Crystal & Space group & Case & Method & Remark & Mean outward displacement of first-shell atoms from the defect site [Å] & Maximum displacement of a host atom from its unrelaxed position [Å] \\
\hline
tetragonal AuMnLa$_2$N & P4/mmm, no. 123 & neutral vacant nitrogen site ($\mathrm{Vac_{N}}$), 30-atom cell & r2SCAN & - & 0.023 & 0.050 \\
triclinic MnCl$_2$Br$_2$ & P$\bar{1}$, no. 2 & neutral vacant manganese site ($\mathrm{Vac_{Mn}}$), 30-atom cell & rVV10 & - & 0.050 & 1.974 \\
trigonal ordered LaPtSb$_{0.5}$P$_{0.5}$ & P3m1, no. 156 & neutral antimony-on-phosphorus antisite defect ($\mathrm{Sb_{P}}$), 24-atom cell & r2SCAN & - & 0.141 & 0.807 \\
Ga3Al2P4Sb & Imm2 & neutral P-on-Ga antisite (site 1 of 3), 50-atom cell & HSE06 & - & 0.019 & 0.174 \\
tetragonal B$_4$PAsSb$_2$ & I$\bar{4}$2m, no. 121 & neutral antimony-on-arsenic antisite defect ($\mathrm{Sb_{As}}$), 32-atom cell & r2SCAN & - & 0.113 & 0.114 \\
monoclinic In$_3$CuAgAu & C2/m, no. 12 & neutral vacant copper site ($\mathrm{Vac_{Cu}}$), 36-atom cell & r2SCAN & - & -0.067 & 0.205 \\
tetragonal ordered Ta$_{1.5}$Nb$_{0.5}$Mo & P4/mmm, no. 123 & neutral niobium-on-tantalum antisite defect ($\mathrm{Nb_{Ta}}$) (8-fold site), 24-atom cell & r2SCAN & - & -0.002 & 0.012 \\
monoclinic Nb$_3$Bi$_4$LiO$_{14}$ & C2/c, no. 15 & neutral vacant oxygen site ($\mathrm{Vac_{O}}$) (site 3 of 7), 44-atom cell & HSE06 & - & 0.110 & 0.477 \\
IrCo & I41/amd & neutral Ir-on-Co antisite, 36-atom cell & PBEsol & - & 0.030 & 0.042 \\
Mg2FePd9 & P4/mmm & neutral Fe-on-Pd antisite (site 1 of 4), 48-atom cell & r2SCAN & - & -0.032 & 0.065 \\
hexagonal Sn$_2$Ga$_3$FeSc$_3$ & P$\bar{6}$2m, no. 189 & neutral iron-on-gallium antisite defect ($\mathrm{Fe_{Ga}}$), 27-atom cell & r2SCAN & doubtful & -0.013 & 0.120 \\
tetragonal Al$_6$CuTa & P4/mmm, no. 123 & neutral vacant copper site ($\mathrm{Vac_{Cu}}$), 32-atom cell & r2SCAN & - & -0.016 & 0.031 \\
monoclinic Pt$_4$MoVSi$_6$ & Pm, no. 6 & neutral vacant silicon site ($\mathrm{Va_{Si}}$) (site 5 of 6), 24-atom cell & r2SCAN & - & 0.010 & 0.200 \\
tetragonal AlGa$_4$Mn & I4/mcm, no. 140 & neutral aluminum-on-manganese antisite defect ($\mathrm{Al_{Mn}}$), 24-atom cell & PBEsol & - & 0.139 & 0.160 \\
triclinic WNbS$_4$ & P1, no. 1 & neutral vacant niobium site ($\mathrm{Vac_{Nb}}$), 36-atom cell & r2SCAN+D3(BJ) & - & 0.025 & 0.095 \\
monoclinic AlFr$_2$Sb$_2$ & C2/c, no. 15 & neutral vacant aluminum site ($\mathrm{Vac_{Al}}$), 30-atom cell & r2SCAN & - & -0.658 & 1.185 \\